DFT results

| Compound | Space group | Case | Method | Remark | Result |
|---|---|---|---|---|---|
| the aqueous cleavage of the B-O bond of B(OH)2-OSi(OH)3 (a cluster model of borosilicate glass) by H2SO4 | - | 3 further explicit waters, etchant at 1 mol/L, its parts already together, an alternative to the lowest path found, associative path | PBE0-D3(BJ)/SMD//B3LYP-D4 | this method missed its lab check | Gibbs energy of activation at 25 °C taken as the largest increase from the reactants or any preceding minimum 63.1 kJ mol⁻¹ |
| N/Ti-terminated TiN(100) with adsorbed CO | - | - | rev-vdW-DF2 | - | d_min(C–Ti), adsorbate C to surface Ti 2.14 Å; r(C–O) within the adsorbate 1.15 Å |
| gas-phase dissociation AlH2(OSiMe3)⁻ → AlH(OSiMe3)⁻ + H | - | - | ωB97M-V//ωB97X-D3(BJ) | not checked against measurements | ΔE of dissociation at 0 K 2.46 eV |
| β-Si3N4 | - | carbon-on-silicon substitution neighboring a phosphorus-on-silicon substitution, q = -1 | r²SCAN | such values missed their lab check | Si 2p E_B(defective) − E_B(pristine) in the initial-state picture for an atom 3.0 Å from the defect centre -0.47 eV; N 1s E_B(defective) − E_B(pristine) in the initial-state picture for an atom 3.5 Å from the defect centre 0.17 eV; Si 2p E_B(defective) − E_B(pristine) in the initial-state picture for an atom 3.6 Å from the defect centre -0.74 eV; Si 2p E_B(defective) − E_B(pristine) in the initial-state picture for an atom 3.8 Å from the defect centre -1.30 eV; N 1s E_B(defective) − E_B(pristine) in the initial-state picture for an atom 4.0 Å from the defect centre -0.47 eV; initial-state ΔE_B(N 1s), defective minus perfect crystal, for a single atom 4.4 Å from the defect centre (lower signed value of 2 site types there) -0.97 eV |
| third transition state in the aqueous cleavage of the Ge-Ge bond of GeH(OH)2-GeH3 (a cluster model of germanium) by OH⁻ | - | 3 further explicit waters, etchant at 1 mol/L, associative path; at this point: H transfer | ωB97M-V/SMD//B3LYP-D4 | - | IAO charge on the central Ge atom 1.44 e; leaving Ge atom charge (IAO) -0.06 e |
| isolated ZnO(0001) slab of 2 cation planes built from the P6_3mc wurtzite phase | - | bare, faces named by its polarization as cut | LDA on r2SCAN+rVV10 geometries | not checked against measurements; the film left that phase as it relaxed, and what it became depends on the search | surface excess energy per unit area relative to the parent crystal, averaged over both sides 0.766 J/m²; ΔE vs. bulk WZ (P63mc) 432.0 meV per cation; vacuum level of the positively polarized surface relative to the negatively polarized surface -0.02 eV |
| CN/Al3Ta(110) adlayer system with Al termination | - | A = 1.4 nm² | rev-vdW-DF2 | the surface itself rearranges; at best metastable in rev-vdW-DF2; lies above a mixture of thinner and denser layers in rev-vdW-DF2; may be far too high, as forms that rebuild the surface were set aside | Φ(θ = 8.6 nm⁻²) 4.73 eV |
| B-Ta2O5 | - | titanium-on-tantalum substitution | DD-RSH-CAM | this charge state isn't settled | Ti–O nearest-neighbour bond length for charge +1 1.76 Å; off-center displacement of Ti (charge state +1) 0.21 Å; Ti–O nearest-neighbour bond length for charge -1 1.76 Å; off-center displacement of Ti (charge state -1) 0.03 Å; Ti–O nearest-neighbour bond length for charge -2 1.87 Å; off-center displacement of Ti (charge state -2) 0.05 Å |
| substrate-free HfO2 film with a thickness of 12 cation layers, cut parallel to the (011) plane of the polar Pca21 crystal | - | polar c axis, OH⁻ groups added to the positive face and H⁺ ions to the negative face, 1 of each per 37 Å² surface cell | PBEsol on r2SCAN+rVV10 geometries | not checked against measurements | surface energy γ (mean of both faces, relative to the crystal and free H2O at 0 K) 1.1 J/m²; E_rel w.r.t. monoclinic P21/c bulk and H2O(g) at 0 K 282.1 meV per cation; E(parent bulk) − E(monoclinic P21/c bulk) 60.0 meV per cation; formation energy per pair of surface charges from the clean film and H2O (negative when energetically favoured) -3.918 eV |
| fluorinated α-Al2O3(0001), with 10.2 F per nm² | - | reaction Al* + 3 F* + SiH4(g) → Al vacancy + AlHF2(g) + SiH3F(g) at a top Al atom (originally bonded to 3 F and 3 O), in a rebuilt form of the surface, 1.37 nm² cell | RPBE//r2SCAN+rVV10 | r2SCAN+rVV10 missed its lab check on which materials etch; the starting site has a lower form; the surface has many rebuilt forms, and lower ones may exist | overall reaction energy per atom removed 3.30 eV |
| gaseous Nb(OEt)⁻ | - | quartet, anion of: ethoxoniobium | r2SCAN-D4//ωB97X-D3(BJ) | - | sextet–quartet electronic energy gap, E(sextet) − E(quartet) 0.03 eV |
| amorphous In-Zn-O with In:Zn = 1:5 | - | H atom (neighbours Zn at 1.69 Å (which has 3 O), Zn at 1.86 Å (4 O), Zn at 2.01 Å (2 O); nearest O at 2.72 and 2.90 Å) at an O vacancy holding one H (charge -1; as H on metal; the missing O was bonded to 4 Zn; nearest metals Zn at 1.8 Å, Zn at 1.9 Å, Zn at 2.1 Å, Zn at 2.7 Å and Zn at 3.1 Å) | HSE06 on r2SCAN geometries | such values missed their lab check, which had only other elements; a learned potential made the glass; it may ionize in a larger cell; metals trap two of the electrons, and in HSE06 such forms are almost never as stable as charge +1; the sign means little, as η is near 1 | C_Q(²H) -0.038 MHz; quadrupole asymmetry parameter η 0.89 |
| Langmuir–Hinshelwood step NH3* + I* → NH2* + HI* on the Si termination of RhSi(011) (structure type MnP, lattice constants b < a < c) | - | - | harmonic transition-state theory on RPBE//rev-vdW-DF2 | - | log10 of the forward rate constant in site⁻¹ s⁻¹ at 200 °C and unit coverages 2.6; log10 of the forward rate constant in site⁻¹ s⁻¹ at 300 °C and unit coverages 4.6; log10 of the forward rate constant in site⁻¹ s⁻¹ at 400 °C and unit coverages 6.0; log10 k_b (s⁻¹ per site, unit coverages) at 300 °C 12.2 |
| pristine tungsten (110) substrate | - | surface W atom (bonded to 10 W, and to O of the adsorbate; level with the adsorbate-free surface's top heavy atom; one of 5 alike) beside reacted O3 (split into 3 × O (on W)), adsorption density 0.88 nm⁻² | r2SCAN ΔSCF on r2SCAN+rVV10 geometries | its lab check passed, but had no case like this; other products may be lower | W 4f7/2 core-level binding energy relative to E_F (calibrated against one experimental peak) 31.48 eV; W 4f7/2 CLS relative to the substrate component 0.08 eV; initial-state part of BE(W 4f7/2) − BE(substrate W 4f7/2) 0.26 eV; relaxation contribution to the W 4f7/2 chemical shift with respect to the substrate peak -0.18 eV |
| GaAs(110) with one OH on each surface Ga atom and one H on each surface As atom | - | Cl atom (in Cl3Hf; bonded to Hf; Cl-Hf 2.36 Å) of the adsorbed product of the step O-H* + HfCl4 → O-HfCl3* + HCl, adsorption density 0.74 nm⁻² | HSE06 ΔSCF on r2SCAN+rVV10 geometries | its lab check passed, but had no case like this; the surface is metastable, as it has a lower form; the product may have lower forms | BE(Cl 2p3/2) relative to E_vac of the surface prior to adsorption (single-line experimental calibration) 203.14 eV |
| α-cristobalite SiO2(101) with 4.9 single silanols per nm² | - | etch step (*O)3Si(OCH3) + H2O(g) → (*O)3Si(OH) + CH3OH(g) (H2O replacing OCH3), 1.63 nm² cell | transition-state theory on rev-vdW-DF2//r2SCAN+rVV10 | r2SCAN+rVV10 missed its lab check on barriers | log base 10 of the number of barrier crossings per second per open site from the gas at 25 °C and 1 Torr -13.2; log base 10 of the number of barrier crossings per second per open site from the gas at 250 °C and 1 Torr -6.9; log base 10 of the number of barrier crossings per second per open site from the gas at 600 °C and 1 Torr -3.4; base-10 logarithm of the first-order rate constant in s⁻¹ for reaction of the adsorbed reactant at 25 °C -12.5; base-10 logarithm of the first-order rate constant in s⁻¹ for reaction of the adsorbed reactant at 250 °C -1.9; base-10 logarithm of the first-order rate constant in s⁻¹ for reaction of the adsorbed reactant at 600 °C 3.6 |
| electron-attachment-induced fragmentation of vapor-phase CHF2Cl into CF2Cl⁻ and neutral H | - | - | r2SCAN-D4//ωB97X-D3(BJ) | not checked against measurements | thermochemical reaction threshold ΔE(0 K) 2.18 eV |
| Mn5Si3-type Zr5Si3 | #193 | r2SCAN-optimized geometry | PBEsol + Boltzmann transport with a constant relaxation time | the same calculation in r2SCAN missed its lab check on Hall coefficients for a constant mean free path; a component's sign depends on the scattering that is assumed | ordinary Hall coefficient for B ∥ a and ω_cτ ≪ 1 at 295 K (R_H < 0 for electrons) 0.395 ×10⁻¹⁰ m³/C; ordinary part of the weak-field Hall coefficient at 295 K for H//c (R_H < 0 if electron-like) 10.5 ×10⁻¹⁰ m³/C; low-field ordinary Hall constant at 295 K, averaged over field directions (positive if hole-like) 3.76 ×10⁻¹⁰ m³/C |
| bare rutile TiO2(110) | - | etch step *TiBr + HBr(g) → *TiBr-Br + H (on 1 O) (HBr splitting its H-Br bond; once the site has reacted with 1 HBr), 1.15 nm² cell | r2SCAN+rVV10 | not checked against measurements; other bonds change too; sensitive to the slab's thickness; the product isn't quite the equation's | ΔE_rxn (separated reactants → product) -0.54 eV |
| otherwise H-passivated Ge(001)-2×1 surface | - | reaction SiH3* + H* → SiH2* + H2(g) (elimination from an adsorbed fragment; the group's H leaves with the other site's H) at the two atoms of one dimer (Ge-SiH3 and Ge-H), surface supercell of 2.56 nm² | RPBE//r2SCAN+rVV10 | not checked against measurements; the path's product lies well above the lowest | reaction energy ΔE before by-product desorption, products adsorbed 2.07 eV |
| gaseous SbCl4⁻ | - | singlet, anion of: antimony tetrachloride | ωB97X-D3(BJ) | - | Hirshfeld atomic charge of Sb 0.38 e; least positive Hirshfeld partial charge among the chlorine atoms -0.44 e; most positive Hirshfeld charge on a single Cl atom -0.25 e |
| low-density amorphous structure of InGaZnO4 at 5.53 grams per cubic centimetre | - | O atom (neighbours Ga at 1.85 Å (which has 4 O), Ga at 1.88 Å (4 O), Zn at 2.05 Å (5 O); 2.61 Å from the defect) at interstitial H (charge -1; as H on metal; nearest metals Ga at 1.7 Å, Ga at 2.0 Å, Zn at 2.9 Å, Ga at 2.9 Å and Ga at 3.4 Å) | HSE06 ΔSCF on r2SCAN geometries | not checked against measurements; a learned potential made the glass; usually not the lowest form at this charge; includes a lasting rearrangement of the glass; without the cell's charged background, about 0.2 eV higher per unit of positive charge | O 1s core-level binding energy shift relative to the O average in the defect-free film -0.11 eV |
| Ti on Si's site in a stack of amorphous SiO2 between TiN(001) electrodes with 1.7 more O per nm² | - | 2.1 Å from the electrode's outer plane at interface 1, at a site bonded to 1 N + 3 O, 8.6×10¹³ per cm² | GGA-PBEsol | one site in one model; only its sign was checked against measurements | change in electron barrier height, ΔΦ_B,n (positive = higher EWF) 0.22 eV |
| oxygen vacancy in 1:1:4 amorphous In-Ga-Zn oxide (In:Ga:Zn cation ratio) | - | - | HSE06 | a learned potential made the glass; probably too shallow; leaves out levels buried in the valence band; some of its traps are shallow in r2SCAN, and may ionise in a larger cell | site-to-site spread (SD) of the occupied defect Kohn-Sham eigenvalue, charge state 0 0.40 eV |
| Si dangling bond, Si_3 backbonds, near the SiO2/Si0.75Ge0.25(001) interface with Si0.75Ge0.25 pseudomorphic to Si | - | 0.8 Å into the Si0.75Ge0.25 from interface 2, total charge 0, reaction: Si-H + H′2 → Si-H′ + HH′ | HISS | one path at one site in one model; the same calculation in HSE06 missed its lab check | forward activation energy 2.65 eV; reverse energy barrier 2.66 eV; reaction energy, ΔE 0.00 eV |
| amorphous In2O3 (a-In2O3) | - | In atom (bonded to 6 O; 3.90 Å from the defect) at interstitial H (charge -1; as H on metal; nearest metals In at 1.9 Å, In at 1.9 Å, In at 2.6 Å, In at 2.6 Å and In at 3.8 Å) | r²SCAN | not checked against measurements; a learned potential made the glass; usually not the lowest form at this charge; without the cell's charged background, about 0.2 eV higher per unit of positive charge; with the core hole its sign may differ | In 1s XPS binding energy shift (initial-state approximation) referenced to the mean of all In sites in the defect-free film -0.36 eV; initial-state contribution to the In 1s binding energy shift, referenced to the same atom with no defect present -0.01 eV |
| (Al, H) co-doped anatase TiO2 (1 Al_Ti + 1 H_i in 8 f.u.) | - | energetically preferred among sampled configurations, mechanically free, P1 structure, axes a ≤ b of the anatase parent cell | PBEsol on r2SCAN+rVV10 geometries | not checked against measurements | average titanium Born charge along a 6.40 e; avg. Ti Born effective charge (BEC, bb component) 6.16 e; avg. Ti Born effective charge (BEC, cc component) 5.35 e; average aluminum Born charge along a 3.66 e; avg. Al Born effective charge (BEC, bb component) 3.35 e; avg. Al Born effective charge (BEC, cc component) 3.65 e |
| Fe + Cs system (two neutral atoms in free space) | - | head-on approach along the lowest potential curve found, at the stated c.m. energy | scalar-relativistic Hartree-Fock | not checked against measurements | r_min at 3000 eV 0.449 Å |
| orthorhombic Hf0.5Zr0.5O2(100) on amorphous SiO2 | - | mean line of the regular Hf atoms inside the orthorhombic Hf0.5Zr0.5O2 in a stack | r2SCAN ΔSCF on HSE06 geometries | one small model of the interface; the alloy is an ordered stand-in | difference of the Hf 4f binding energy from that of gaseous HfF4 (the solid's counted from the valence band maximum of orthorhombic Hf0.5Zr0.5O2, and the gas's from the vacuum level) -10.88 eV |
| zincblende BN | - | zirconium-on-boron substitution, q = +1, defect density 1×10²⁰ cm⁻³, without phonon-carrier scattering | HSE06 (partly with r2SCAN force constants) + T-matrix and Boltzmann transport | the same calculation in r2SCAN missed its lab check on dopants that give free carriers; the defect's scattering is probably a little low; from a small supercell, whose images affect the defect strongly | average inverse relaxation time for phonon-defect scattering at 3 THz 9.1 ns⁻¹; average inverse relaxation time for phonon-defect scattering at 4 THz 380 ns⁻¹; average inverse relaxation time for phonon-defect scattering at 6 THz 100 ns⁻¹; average inverse relaxation time for phonon-defect scattering at 8 THz 68 ns⁻¹; average inverse relaxation time for phonon-defect scattering at 12 THz 110 ns⁻¹; average inverse relaxation time for phonon-defect scattering at 16 THz 130 ns⁻¹ |
| e + AuI2 → I + AuI+ + 2e (dissociative ionization, gas phase) | - | - | B2GP-PLYP-D3(BJ)//ωB97X-D3(BJ) | not checked against measurements | thermochemical reaction threshold ΔE(0 K) 10.99 eV |
| calcium- and hafnium-codoped wurtzite Al0.75Sc0.25N, with 8.33% and 8.33% of cation sites occupied, respectively | - | zero pressure, one Al28Sc12Hf4Ca4N48 SQS, single-domain state | r²SCAN | not checked against measurements | piezoelectric constant e33 2.52 C/m2; piezoelectric constant e31 -0.70 C/m2; piezoelectric constant e15 -0.26 C/m2; e31,eff of a substrate-clamped thin film -2.36 C/m2 |